Calculated properties

We ran r²SCAN on V$_{\mathrm{Te}}$[0] (site 1 of 7) in CdZn$_7$SeTe$_7$ (space group Pm) (supercell of 32 atoms) and found that its computed widest gap near the Fermi level is 0.770 eV and its computed gap between filled and empty levels is 0.770 eV.